## Cs<sub>2</sub>OsCl<sub>5</sub>Br(100) surface [No. 107], 10.9 Å thin film
HSE06 hybrid DFT results
maximum spin magnetic moment on a single atom: 1.425 Bohr magnetons

## L12 VRh<sub>3</sub>, Au<sub>Rh</sub> defect, 1 in every 24 substituted
r2SCAN meta-GGA results
unit cell dimension a: 3.784 Å
average of the 12 shortest interatomic distances from the doping site: 2.721 Å
change in average atomic volume: 0.798 %

## Hf<sub>2</sub>Zr<sub>5</sub>MoC<sub>4</sub>N<sub>4</sub> [No. 8], distant pair
HSE06 hybrid DFT results
remark: doubtful: it includes the strain energy of another functional's geometry
energy change ΔE on forming the pair from isolated defects: 0.634 eV

## CaLaPdCu [No. 6]
HSE06 hybrid DFT results
near-Fermi-level density of states (DOS, window half-width ≈ 0.4 eV): 0.560 states/eV per atom